DFT results

r2SCAN with half a core hole gives an O atom (of a hydroxyl; neighbours Zn at 1.97 Å (which has 4 O), Zn at 1.99 Å (5 O); H at 0.972 Å; 0.97 Å from the defect) at interstitial H (charge +1; as a hydroxyl; nearest metals Zn at 2.4 Å, Zn at 2.5 Å, In at 2.7 Å, Ga at 2.7 Å and Zn at 2.8 Å) in amorphous InGaZnO4 (cooled at 3 K/ps) (1 eV broadening, energy scale calibrated to ZnO's measured peak) (remark: not checked against measurements; a learned potential made the glass; includes a lasting rearrangement of the glass) an O K-edge absorption intensity at the top of peak 1 of 3 (as a cross section) of 1.28 Mb, an O K-edge absorption cross section at the 2nd of 3 peaks of 0.79 Mb and an oxygen K-edge X-ray absorption cross section at peak 3 of 3 of 0.62 Mb.